r2SCAN run on V_O–H complex near the a-HfO₂/a-SiO₂ interface, in the amorphous HfO₂, 0.3 Å away from interface 1 (remark: one site in one model; one charge is only metastable; the passivant doesn't stay bonded at the defect; includes a wider rearrangement of the stack; the same calculation in HSE06 missed its lab check) finished: trap energy E_T − E_V for the +3/+2 transition, with respect to the a-HfO₂ valence band = 4.69 eV, trap energy E_T − E_V for the +2/+1 transition, with respect to the a-HfO₂ valence band = -1.36 eV
r2SCAN run on a-HfO₂/a-Al₂O₃ interface with a nearby oxygen vacancy, mixed Al/Hf coordination (2 Al, 1 Hf), 0.5 Å inside a-Al₂O₃ from interface 2 (remark: one site in one model; a metastable level in HSE06; the same calculation in HSE06 missed its lab check) finished: trap energy E_T − E_V for the +1/0 transition, with respect to the a-HfO₂ valence band = 2.15 eV